formula  system  functional  remark  result
reaction AlH2(Me-amd)* → AlH2* + Me-amd* on Al-terminated θ-CuAl2(001)  Me-amd: N,N'-dimethylacetamidinate  RPBE//rev-vdW-DF2  this method puts whole depositions too far uphill  ΔEr (each adsorbed species calculated separately) -0.37 eV
Ru(CH2CHCHCH2)(PhEt) adsorbed on Ru(0001) precovered with 0.6 PhEt per nm²  1.59 nm² cell, PhEt: ethylbenzene  rev-vdW-DF2  -  Bader net charge Q_ads -0.49 e; work function shift upon adsorption -0.70 eV; largest harmonic frequency of the adsorbed species 3095 cm⁻¹
the aqueous cleavage of the Si-H bond of Si(SiH3)2F-H (a cluster model of silicon) by OH⁻  3 further explicit waters, etchant at 1 mol/L, associative path  ωB97M-V/SMD//B3LYP-D4  this method missed its lab check  gas-phase electronic term ΔE‡_gas of the Gibbs energy of activation at 25 °C 42.5 kJ/mol; continuum solvation component of the Gibbs free energy barrier at 25 °C 20.8 kJ/mol; ΔZPE term of the free-energy barrier ΔG‡ at 25 °C -14.2 kJ/mol; thermal enthalpy correction to ΔG‡ (excluding ZPE) at 25 °C -3.7 kJ/mol; −TΔS‡ at 25 °C 7.2 kJ/mol
amorphous In-Ga-Zn oxide (In:Ga:Zn = 1:1:4)  O atom (bonded to 1 In, 1 Ga and 1 Zn; 2.77 Å from the defect) at interstitial H (charge -1; as a hydroxyl; nearest metals Zn at 2.3 Å, In at 2.6 Å, Ga at 2.7 Å, In at 2.8 Å and Ga at 2.8 Å)  LAK on r²SCAN geometries  such values missed their lab check; a learned potential made the glass; it may ionize in a larger cell; metals trap two of the electrons, and in HSE06 such forms are almost never as stable as charge +1  C_Q(¹⁷O) 4.23 MHz
fluorinated anatase TiO2(101), with 10.3 F per nm²  reaction Ti* + 4 F* + 3 SiCl4(g) → Ti vacancy + TiFCl3(g) + 3 SiFCl3(g) at a top Ti atom (originally bonded to 4 O and 2 F), 1.16 nm² cell  r²SCAN+rVV10  this method missed its lab check on which materials etch  overall reaction energy per removed atom 2.64 eV
clean (100) surface of TiN  reaction SiMe3(NEt2) → C7H18NSi* + H* (by C-H scission, with the H going to the surface's N; SiMe3(NEt2) = (diethylamino)trimethylsilane), cell footprint 1.16 nm²  optB88-vdW//r²SCAN+rVV10  r2SCAN+rVV10 missed its lab check on barriers  energy barrier with respect to the adsorbed state 1.25 eV; energy of the transition state with respect to the separated reactants 0.25 eV
the gas-phase ligand exchange TiF4 + Al(C2H5)3 → Ti(C2H5)F3 + Al(C2H5)2F  -  ωB97X-D3(BJ)  -  298 K reaction entropy at 1 bar 33.4 J/(mol K); ΔZPE_rxn -0.4 kJ/mol
elementary step Rh(CH₂CHCHCH₂)* + O* → Rh(CH₂CHCCH₂)* + OH* on Rh(111)  -  harmonic transition-state theory on RPBE//rev-vdW-DF2  -  log10 of the forward rate constant in site⁻¹ s⁻¹ at 200 °C and unit coverages -1.8; log10 of the forward rate constant in site⁻¹ s⁻¹ at 300 °C and unit coverages 0.8; log10 of the forward rate constant in site⁻¹ s⁻¹ at 400 °C and unit coverages 2.6; log10(k_rev/s⁻¹) at 300 °C, per site at unit coverages 5.0
In-Zn-O in the amorphous phase (In:Zn at. ratio 1:3)  12 O atoms (those within 4 Å of the defect) at an O vacancy (charge +2; the missing O was bonded to 2 In and 2 Zn; nearest metals Zn at 1.8 Å, Zn at 2.4 Å, In at 2.6 Å, Zn at 2.6 Å and In at 2.7 Å)  r²SCAN  not checked against measurements; a learned potential made the glass; without the cell's charged background, about 0.2 eV higher per unit of positive charge  mean initial-state ΔEB(O 1s) relative to the same atoms with no defect 0.12 eV
α-quartz SiO2(0001) with 9.7 geminal silanols per nm²  etch step (*O)2SiF(OH) + HF(g) → (*O)SiF2(OH) + *OH (HF breaking the Si-O back bond), 1.44 nm² cell  ωB97M-V//r²SCAN+rVV10 with a CCSD(T) cluster correction  r2SCAN+rVV10 missed its lab check on barriers  reaction barrier with respect to the adsorbed reactant 1.78 eV; ETS − E_separated reactants 1.32 eV; reverse activation barrier, Ea,rev 1.36 eV
gas-phase dissociative electron attachment e⁻ + HfMe4 → HfMe3⁻ + CH3  -  PBE0-D3(BJ)//ωB97X-D3(BJ)  not checked against measurements  thermochemical threshold at 0 K 3.05 eV
copper (111) surface, bare before adsorption, with 4.6 × 10¹⁴ S atoms/cm² adsorbed  removal of one surface atom as Cu(g), simulation cell with a 0.66 nm² cross-section parallel to the surface  RPBE//r²SCAN+rVV10  not checked against measurements; an upper bound  energy required for removal at the least strongly held site found, any ligands being taken from the surface 3.47 eV